{"compound": "Ge(111):H, one H on each top Ge atom, after substituting Br for 0.8 H per nm²", "system": "reaction H(surface) + HBr(g) → Br(surface) + H2(g), 1.25 nm² surface cell", "method": "HSE06//r2SCAN+rVV10", "remark": "r2SCAN+rVV10 missed its lab check on metals", "cumulative average reaction energy up to this coverage, starting from zero [eV]": -0.72}